Within r2SCAN+rVV10, a short-circuited TiB2(0001)/Zn0.67Mg0.33O(0001)/TiB2(0001) capacitor with a wurtzite film and Ti-terminated electrodes (8 cation planes thick, ordered alloy with zigzag chains of the rarer cation, AlB2-type TiB2 strained to fit the film, single domain, at the interface that the polarization points away from) (remark: not checked against measurements; the electrode is strained by up to 7.3%; an interface reacted) is found to have an areal density of contacts from the film's Mg to the electrode's Ti of 11.0 per nm², a shortest length of contacts from the film's Mg to the electrode's Ti of 2.98 Å and a mean length of contacts from the film's Mg to the electrode's Ti of 2.98 Å.